At the PBEsol level, KNaS (Pnma) shows a minimum optical phonon frequency ω_min at the Γ point (imaginary modes negative) of -89.75 cm^-1.

According to HSE06, AgAlSe2 (P3m1) (under uniaxial strain of +0.75% in the [1-100] direction) has a minimum optical phonon frequency ω_min at the Γ point (imaginary modes negative) of 37.76 cm^-1.

According to r2SCAN+rVV10, AlBr8InY2 (P-1) (keeping the Y2AlInI8 lattice) has a minimum optical phonon frequency ω_min at the Γ point (imaginary modes negative) of -77.92 cm^-1.

At the PBEsol level, BiIn2Se (R-3m) shows a minimum optical phonon frequency ω_min at the Γ point (imaginary modes negative) of 77.30 cm^-1.

According to PBEsol, GeTaY (P4/nmm) has a minimum optical phonon frequency ω_min at the Γ point (imaginary modes negative) of 112.5 cm^-1.

According to PBEsol, Al2GeSe (I-42d) has a minimum optical phonon frequency ω_min at the Γ point (imaginary modes negative) of 79.06 cm^-1, a directionally averaged lattice thermal conductivity κL at 300 K of 19.48 W m⁻¹ K⁻¹, a phonon thermal conductivity perpendicular to the c-axis at 300 K of 19.81 W m⁻¹ K⁻¹, a lattice thermal conductivity in the c direction at 300 K of 18.82 W m⁻¹ K⁻¹ and an average lattice thermal conductivity of the isotopically pure crystal at 300 K of 20.40 W m⁻¹ K⁻¹.

At the PBEsol level, Al2Ga3Sb6Tl (P3m1) shows a minimum optical phonon frequency ω_min at the Γ point (imaginary modes negative) of 21.28 cm^-1.

According to r2SCAN, In4NP2Sb (P3m1) has a minimum optical phonon frequency ω_min at the Γ point (imaginary modes negative) of 31.36 cm^-1.